Task: estimate the scalar-relativistic r2SCAN result for an isolated neutral Fe–Cu atom pair (putative electronic ground state).
Answer: highest occupied orbital energy (2 Å apart) -4.26 eV

Q: What does PBEsol (partly with r2SCAN force constants) + T-matrix and Boltzmann transport give for a F_i center in diamond (C) (charge state q = 0, spin S = 1/2, defect density 1×10²⁰ cm⁻³, relaxation time approximation at 300 K) (remark: the same calculation in r2SCAN missed its lab check; leaves out scattering by the defect's spin or reorientation; from a small supercell, whose images affect the defect strongly; rough, as an atom is too loosely held to be harmonic)?
A: The phonon frequency (below which 50% of the heat is carried) is 11 THz and the phonon mean free path (below which 50% of the heat is carried) is 340 nm.

Task: estimate the PBE0-D3(BJ)/SMD//B3LYP-D4 with no outer waters result for the aqueous conversion of [CaF(H2O)7]⁺ (dodecahedral, singlet) to [CaF(H2O)6]⁺ (pentagonal bipyramidal, singlet) (balanced with H2O(l)) (remark: not checked against measurements).
Answer: standard Gibbs energy change at 25 °C -4.3 kJ/mol

Q: What does a collision-limit estimate on ωB97M-V//PBE0-D3(BJ) give for the gas-phase reaction RuH2(CO)4 → RuH(CO)4 + H (remark: not checked against measurements)?
A: The log10 of an upper bound on the high-pressure rate constant in s⁻¹ (200 °C) is -17.0, the log10 of an upper bound on the high-pressure rate constant in s⁻¹ (300 °C) is -11.1 and the log10 of an upper bound on the high-pressure rate constant in s⁻¹ (400 °C) is -6.9.

Task: estimate the r2SCAN-D4//ωB97X-D3(BJ) result for the InH + Cl channel of gas-phase InHCl dissociation (remark: not checked against measurements).
Answer: bond dissociation energy at 0 K 2.93 eV

Q: What does LAK on r2SCAN geometries give for an O atom (bonded to 2 Ga and 2 Zn; to 2 Ga and 1 Zn without the defect; 3.07 Å from the defect) at an O vacancy (charge +2; the missing O was bonded to 2 Ga and 1 Zn; nearest metals Ga at 1.9 Å, Ga at 2.0 Å, Zn at 2.2 Å, Zn at 3.1 Å and Ga at 3.2 Å) in amorphous ternary oxide containing gallium and zinc in a mole ratio of 1 to 1 (remark: such values missed their lab check; a learned potential made the glass)?
A: The quadrupole coupling C_Q of ¹⁷O is 2.87 MHz.

Task: estimate the CCSD(T)//PBE0-D3(BJ) result for the gas-phase reaction MoCpEt(CO)3 → MoCpH(CO)3 + C2H4 (remark: not checked against measurements).
Answer: activation enthalpy at 298 K (one step) 201.9 kJ/mol

Task: estimate the PBE0-D3(BJ)/SMD//B3LYP-D4 result for the aqueous cleavage of the P-O bond of [PH(O)2-OCH2CH3]⁻ by acid hydrolysis with H3O⁺ (3 additional explicit water molecules, 1 M etchant, direct pathway without adduct formation) (remark: this method missed its lab check; the change with temperature is unreliable).
Answer: log10 of the Eyring rate per bond in s⁻¹ (80 °C, 1 mol/L of etchant) -4.2 and log10 of the Eyring rate per bond in s⁻¹ (160 °C, 1 mol/L of etchant) -2.8

Task: estimate the RPBE//r2SCAN+rVV10 result for the reaction O-H* + Mn(EtCp)2 → O-Mn(EtCp)* + EtCpH (first ligand exchange) on α-cristobalite SiO2(101) with 4.9 single silanols per nm² (1.63 nm² cell) (remark: r2SCAN+rVV10 missed its lab check on barriers; a higher saddle may lie on the way; a spin crossing wasn't calculated).
Answer: activation barrier (from the adsorbed state) 1.43 eV, reverse barrier (from the adsorbed products) 0.73 eV and overall barrier (largest rise from any state to a later one, desorption included) 1.43 eV

Q: What does DFT (r2SCAN) give for Cl on C's site in 3C-SiC (F-43m) (in its lowest form at each charge) (remark: not checked against measurements)?
A: The transition level above valence band (+3/+2) is 1.04 eV, the pressure coefficient of the transition level's height above the valence band (+3/+2) is 0 meV/GPa and the pressure coefficient of the transition level's depth below the conduction band (+3/+2) is -3 meV/GPa.

Q: What does DFT (r2SCAN) give for an O atom (bonded to 4 In; 2.86 Å from the defect) at an O vacancy holding one H (charge -1; as H on metal; the missing O was bonded to 2 In and 2 Ga; nearest metals Ga at 2.0 Å, In at 2.2 Å, In at 2.4 Å, Ga at 2.5 Å and Ga at 3.3 Å) in amorphous In-Ga oxide (In:Ga = 3:1) (remark: such values missed their lab check; a learned potential made the glass; it may ionize in a larger cell; metals trap two of the electrons, and in HSE06 such forms are almost never as stable as charge +1; includes a lasting rearrangement of the glass; the sign means little, as η is near 1)?
A: The quadrupole coupling C_Q of ¹⁷O is -0.94 MHz and the field-gradient asymmetry η is 0.95.

Task: estimate the DFT (r2SCAN) result for an O vacancy with added H near the interface of amorphous SiO2 on amorphous InGaZnO4 (model 2) (1.8 Å into the amorphous SiO2 from interface 2) (remark: one site in one model; shallow levels aren't counted; the passivant doesn't stay bonded at the defect; includes a wider rearrangement of the stack; its depth differs with its charge).
Answer: stable charge with the Fermi level at the VBM of amorphous InGaZnO4 3 e and stable charge with the Fermi level at the CBM of amorphous InGaZnO4 1 e

Task: estimate the HISS result for an As_N center in wurtzite GaN (net magnetization 1 μB (q = +1), 0 μB (q = 0)) (remark: such values missed their lab check).
Answer: emission width at 0 K (electron capture at charge +1) 0.43 eV

Task: estimate the rev-vdW-DF2 result for the reaction Al(C2H5)2* + TiCpCl3* → Al(C2H5)2Cl* + TiCpCl2* on Al-terminated Al3Ti(110).
Answer: Ti-Cl distance in the transition state (breaking bond) 3.11 Å, Al-Cl distance in the transition state (forming bond) 2.96 Å, magnitude of the transition state's imaginary frequency (rigid slab) 72 cm-1, net Bader charge on the adsorbate in the transition state -1.37 e and zero-point correction to the forward barrier 0.01 eV

Task: estimate the DFT-PBEsol result for randomly distributed substitutional Cu on Al sites in IrAl (No. 221) (concentration 6% on the aluminum sublattice, 2.8 per 100 sites overall).
Answer: typical distance from Cu to the nearest Cu 4.37 Å, typical distance from Cu to the nearest Al 2.94 Å, typical distance from Cu to the nearest Ir 2.59 Å, typical distance from Al to the nearest Al 2.98 Å, typical distance from Al to the nearest Ir 2.56 Å and typical distance from Ir to the nearest Ir 2.97 Å

Q: What does CCSD(T)//ωB97X-D3(BJ) give for the gas-phase dissociative electron attachment e⁻ + MoMeCl → MoMe + Cl⁻ (remark: not checked against measurements)?
A: The thermochemical threshold energy at 0 K is 0.48 eV.

Task: estimate the r2SCAN+rVV10 result for ZrCp(NMe2)3 adsorbed on chlorinated monoclinic HfO2(-111), with 2.3 terminal Cl and 6.9 bridging Cl per nm² (associative (non-dissociative) adsorption at 0.76 nm⁻²).
Answer: shortest nonbonded distance from adsorbate H to surface Hf 3.38 Å, largest change in Zr-C bond length on adsorption -0.073 Å, largest change in Zr-N bond length on adsorption 0.027 Å and largest change in C-H bond length on adsorption -0.014 Å

Task: estimate the r2SCAN-D4//ωB97X-D3(BJ) result for the gas-phase abstraction MoO2(acac)2 + H → MoO2(CH3C(O)CHC(CH2)O)(acac) + H2 (acac: acetylacetonate) (remark: the same calculation in ωB97M-V missed its lab check on transition metals' reaction enthalpies).
Answer: reaction enthalpy at 298 K -61.0 kJ/mol

Task: estimate the HSE06 on r2SCAN geometries result for slip by [0001] on (10-10) in CdSe (P63mc) (between atomic planes 2.51 Å apart) (remark: not checked against measurements; a relaxation didn't converge; the crystal came apart on this path, so it's no barrier to slip).
Answer: unstable stacking fault energy (relaxed only along the normal) 914 mJ/m²

Task: estimate the LAK result for BaAg2Ge2 (No. 139) (r2SCAN-relaxed structure).
Answer: mean Fermi velocity 8.16 ×10⁵ m/s

Task: estimate the scalar-relativistic CCSD(T) result for an isolated pair of neutral P and Pb atoms (lowest electronic state found, spin-unrestricted) (remark: unlike r2SCAN's).
Answer: net number of unpaired spins (0.5 Å apart) 1

Q: What does r2SCAN+rVV10 give for an interstitial Li at the 180° domain wall on (010) in polar orthorhombic (Pca21) Hf0.5Zr0.5O2 (Pbca-like wall with tetragonal mode reversed and polar layers in registry, layered cation order along c, q = +1, defect at (0, 0, 0.5) in the nonpolar parent cell, one defect per 53 Å² of wall, wall motion with O passing through the cation plane) (remark: not checked against measurements; uncorrected for its images' field, which can attract the wall)?
A: The barrier for the wall to step through the defect (easier direction) is 0.781 eV, the barrier for the wall to step through the defect (harder direction) is 0.808 eV, the highest overall climb for the wall to pass the defect (easier direction) is 0.888 eV and the highest overall climb for the wall to pass the defect (harder direction) is 0.888 eV.

Task: estimate the ωB97M-V/SMD//B3LYP-D4 with no outer waters result for [Al(C5H7O2)2(H2O)2]⁺ in aqueous solution (octahedral, singlet, ligand bound by 4 carbonyl O; ligand, in any protonation state: acetylacetonate).
Answer: HOMO energy -9.197 eV, LUMO energy (may be a diffuse state) 0.301 eV, continuum solvation energy -249.3 kJ/mol and dipole moment (about the center of mass) 8.30 D

Q: What does ωB97M-V/SMD//B3LYP-D4 give for the second intermediate in the aqueous cleavage of the Si-Ge bond of SiH(GeH3)(SiH3)-GeH3 (a cluster model of SiGe) by HF2⁻ (3 further explicit waters, etchant at 1 mol/L, associative path; at this point: with the bond broken and a new group on the center)?
A: The Si-Ge Wiberg bond order (bond to the leaving group) is 0.07, the intrinsic atomic orbital charge on the central Si is 0.69 e, the intrinsic atomic orbital charge on the leaving Ge is -0.31 e and the Si-F Wiberg bond order (new bond) is 0.52.

Q: What does DFT (r2SCAN) give for an O atom (neighbours Zn at 2.00 Å (which has 4 O), In at 2.02 Å (5 O), In at 2.11 Å (6 O); 2.62 Å from the defect) at an O vacancy holding two H (charge 0; as two H on metals; the missing O was bonded to 2 In and 1 Ga; nearest metals Ga at 1.9 Å, In at 2.0 Å, In at 2.5 Å, Zn at 3.1 Å and Ga at 3.4 Å) in a-InGaZnO4 cooled at a rate of 3 × 10¹² K/s (remark: not checked against measurements; a learned potential made the glass; with the core hole its sign may differ)?
A: The initial-state O 1s binding-energy shift (relative to its element's mean in the defect-free film) is -0.47 eV and the initial-state O 1s binding-energy shift (relative to the same atom without the defect) is -0.35 eV.

Task: estimate the DFT (r2SCAN) result for Te-substituted 4H-SiC (P63mc, 2.78% of C atoms replaced, dopant density 1.3×10²¹ cm⁻³) (periodic array of neutral dopants, site beside 4 Si (hexagonal), at the undoped r2SCAN lattice, site symmetry m, no spin-orbit coupling) (remark: not checked against measurements; another form is close in energy, and other methods may prefer it; one dopant per cell can't show mixed charge states).
Answer: number of free carriers per dopant in the host's bands 0.00

Q: What does a collision-limit estimate on ωB97M(2)//PBE0-D3(BJ) give for the gas-phase reaction Ta(NEt)(NEt2)3 → Ta(NEt)(NEt2)2 + NEt2 (remark: not checked against measurements)?
A: The log10 of an upper bound on the high-pressure rate constant in s⁻¹ (200 °C) is -22.0, the log10 of an upper bound on the high-pressure rate constant in s⁻¹ (300 °C) is -14.5 and the log10 of an upper bound on the high-pressure rate constant in s⁻¹ (400 °C) is -9.2.

Task: estimate the optB88-vdW//rev-vdW-DF2 result for the dissociation of adsorbed Al(CH3CH(CH2)CH3)2F into adsorbed Al(CH3CH(CH2)CH3)2 and F on Al-terminated Al3Ta(110) (remark: this method puts whole depositions too far uphill).
Answer: reaction energy (each species adsorbed separately) 0.68 eV

Q: What does optB88-vdW//r2SCAN+rVV10 give for the reaction PhCOOH → C7H5O2* + H* (by O-H scission; PhCOOH = benzoic acid) on bare W(110) (1.13 nm² cell) (remark: not checked against measurements)?
A: The reaction energy (from the separated reactants to the adsorbed products, with the surface annealed) is -4.66 eV.

Task: estimate the r2SCAN+rVV10 result for the reaction [C5H7O2]* + Mo(C6H6)2 → [C5H7O2]Mo(C6H6)* + C6H6 at a full inhibitor layer of acetylacetone (enol) (bound by Hacac → C5H7O2* + ½ H2; 3.4 per nm²) on clean TiN(100) (supercell area of 1.78 nm²) (remark: not checked against measurements; a structure isn't fully relaxed).
Answer: reaction energy (from the separated reactants to the adsorbed products) 0.90 eV and reaction energy (from the separated reactants to the separated products) 1.26 eV

Task: estimate the CCSD(T)//ωB97X-D3(BJ) result for the gas-phase dissociation TaO(OMe) → TaO + OCH3 (remark: not checked against measurements).
Answer: bond dissociation energy at 0 K 4.65 eV

Q: What does B2GP-PLYP-D3(BJ)//ωB97X-D3(BJ) give for dissociative electron capture by gaseous MoO2FCl to give MoOFCl⁻ and atomic oxygen (remark: not checked against measurements)?
A: The thermochemical threshold energy at 0 K is 4.63 eV.